First-principles data

[optB88-vdW//rev-vdW-DF2] the reaction H2* → 2 H* on Mo(321) precovered with 3.0 (CH3)3CN per nm², 1.67 nm² cell (remark: the same calculation in rev-vdW-DF2 missed its lab check on clean surfaces' barriers; the layer has a lower arrangement that the search missed; the layer rearranges into a higher form than its reference, and a lower one may exist; the search may have missed a lower arrangement of the layer; the clean surface's cell may differ in width): change in transition-state energy from the clean surface, with both energies relative to the gas = 0.22 eV
[rev-vdW-DF2] MoOCl(ads) → MoO(ads) + Cl(ads) on Mo3Si(110) (Si termination, O precoverage 11.8 nm⁻²), lateral cell area: 1.35 nm² (remark: this method missed its lab check on clean surfaces' barriers; the layer has a lower arrangement that the search missed; the barrier may be too high, as the path starts above the reactants' lowest state; the surface itself rearranges; the layer rearranges into a higher form than its reference, and a lower one may exist): change in transition-state energy from the clean surface, with both energies relative to the gas = 1.16 eV
[optB88-vdW//rev-vdW-DF2] reaction Ru(CH2C(CH)CH2)(CO)3* → Ru(CO)3* + CH2C(CH)CH2* on Ru(0001) precovered with 12.6 O per nm², lateral cell area: 1.59 nm² (remark: the same calculation in rev-vdW-DF2 missed its lab check on clean surfaces' barriers; the barrier may be too high, as the path starts above the reactants' lowest state; it binds differently on the clean surface; the clean surface's cell may differ in width; the clean surface's value is doubtful): change in transition-state energy from the clean surface, with both energies relative to the gas = 4.66 eV
[rev-vdW-DF2] reaction Rh(CH2CHCHCH2)(Cp)* + O* → Rh(Cp)* + CH2CHCHCH2O* on Rh(211) precovered with 7.9 O per nm², lateral cell area: 1.78 nm² (remark: this method missed its lab check on clean surfaces' barriers; the layer rearranges into a higher form than its reference, and a lower one may exist; the clean surface's value is doubtful; the clean surface's cell may differ in width): change in transition-state energy from the clean surface, with both energies relative to the gas = 3.14 eV
[optB88-vdW//rev-vdW-DF2] reaction TiCpCl3* → Ti(cyclo[CCHCHCHCH])Cl3* + H* on Al-terminated γ-TiAl(110) precovered with 3.7 CH3CH(CH2)CH3 per nm², lateral cell area: 1.37 nm² (remark: the same calculation in rev-vdW-DF2 missed its lab check on clean surfaces' barriers; the surface itself rearranges; the layer rearranges into a higher form than its reference, and a lower one may exist; may include a further rebuilding of the surface; it binds differently on the clean surface): change in transition-state energy from the clean surface, with both energies relative to the gas = 1.00 eV
[rev-vdW-DF2] IrCl(CO)3* ⟶ IrCl(CO)2* + CO* on Al/Ir-terminated IrAl(110) with a CH3CH(CH2)CH3 areal density of 2.0 per nm², lateral cell area: 1.02 nm² (remark: this method missed its lab check on clean surfaces' barriers; the clean surface's value is doubtful; further bonds break past the saddle): change in transition-state energy from the clean surface, with both energies relative to the gas = -0.21 eV
[RPBE//rev-vdW-DF2] the reaction AlH(CH3)2* → Al(CH3)2* + H* on Al/Ni-terminated NiAl(110) precovered with 3.0 (EtCp) per nm², 1.64 nm² cell (remark: the layer rearranges into a higher form than its reference, and a lower one may exist; the clean surface's cell may differ in width): change in transition-state energy from the clean surface, with both energies relative to the gas = 0.74 eV
[RPBE//rev-vdW-DF2] reaction SiF* → F* + Si* on Si-terminated NbSi2(10-12) precovered with 13.7 Si per nm², lateral cell area: 1.53 nm² (remark: the layer has a lower arrangement that the search missed; the surface itself rearranges): change in transition-state energy from the clean surface, with both energies relative to the gas = -0.22 eV
[RPBE//rev-vdW-DF2] reaction Ru(dmbd)(CO)3* → Ru(CO)3* + dmbd* on Al-terminated RuAl(100) precovered with 1.2 dmbd per nm², 1.61 nm² cell, dmbd: 2,3-dimethylbutadiene (remark: it binds differently on the clean surface; the clean surface's value is doubtful): change in transition-state energy from the clean surface, with both energies relative to the gas = 0.30 eV
[r²SCAN+rVV10//rev-vdW-DF2] the reaction Ir(EtCp)(chd)* → Ir(EtCp)* + chd* on Ir(111) precovered with 3.7 NH per nm², 1.61 nm² cell, chd: 1,3-cyclohexadiene (remark: the same calculation in rev-vdW-DF2 missed its lab check on clean surfaces' barriers; the layer has a lower arrangement that the search missed; the search may have missed a lower arrangement of the layer; the clean surface's value is doubtful; DFT didn't follow the whole path; it binds differently on the clean surface): change in transition-state energy from the clean surface, with both energies relative to the gas = 1.55 eV
[r²SCAN+rVV10//rev-vdW-DF2] reaction Ni(dmap)2* → Ni(CH3N(CH3)CH2C(CH3)O)(dmap)* + H* on Ni/Si-terminated NiSi(111) precovered with 2.6 Si per nm², 1.54 nm² cell, dmap: 1-dimethylamino-2-propoxide (remark: the same calculation in rev-vdW-DF2 missed its lab check on clean surfaces' barriers; the barrier may be too high, as the path starts above the reactants' lowest state; the clean surface was searched harder than the layer; it binds differently on the clean surface): change in transition-state energy from the clean surface, with both energies relative to the gas = 2.19 eV
[RPBE//rev-vdW-DF2] the reaction Ti(CH3)Cl3* → Ti(CH3)Cl2* + Cl* on Si-terminated C54-TiSi2(111) precovered with 8.8 CH3 per nm², 1.36 nm² cell (remark: the barrier may be too high, as the path starts above the reactants' lowest state; the surface itself rearranges; the layer rearranges into a higher form than its reference, and a lower one may exist; may include a further rebuilding of the surface; it binds differently on the clean surface): change in transition-state energy from the clean surface, with both energies relative to the gas = 2.59 eV